First-principles data

Crystal & Symmetry & System & Method & Density of states within about 0.4 eV of the Fermi level [states/eV per atom] & Spin polarisation near the Fermi level [%] & Largest spin moment on one atom [μB] \\
\hline
MnRh2WO8 & Cmmm & -3.6% biaxial strain in the (100) plane, other dimensions held & DFT (PBEsol) & 0.408 & 9.52 & 1.994 \\